* Ag2MgSnTe4 in I-42m, electrons as charge carriers: HSE06 + SOC peak thermoelectric power factor per relaxation time at 300 K 4.3 ×10¹⁰ W/(m K² s), peak thermoelectric power factor per relaxation time at 600 K 13 ×10¹⁰ W/(m K² s), peak thermoelectric power factor per relaxation time at 900 K 23 ×10¹⁰ W/(m K² s)
* K2ZnO2 in Ibam: DFT-HSE06 ε∞ 2.91, refractive index 1.70, optical anisotropy Δn 0.099, below-bandgap Fresnel reflectance 0.068, electronic part of the polarisability (αel) 7.74 Å³ per formula unit
* Ba4HfS6 in R-3c, at a temperature of 300 K: r²SCAN+rVV10 lattice thermal conductivity 1.7 W/(m·K), monoisotopic lattice thermal conductivity 1.7 W/(m·K), phonon thermal conductivity for a grain size of 100 nm 1.2 W/(m·K), phonon thermal diffusivity Dph 1.3 mm²/s, volumetric specific heat at constant volume 1.39 MJ/(m³ K), mode-heat-capacity-weighted average anharmonic linewidth as a percentage of frequency 2.5
* Na8SnSi6O18 in R-3m, electrons as charge carriers: HSE06 + SOC Seebeck coefficient S at T = 300 K and doping concentration 1e+18 cm⁻³ -400 μV/K, Seebeck coefficient S at T = 300 K and doping concentration 1e+19 cm⁻³ -210 μV/K, Seebeck coefficient S at T = 300 K and doping concentration 1e+20 cm⁻³ -67 μV/K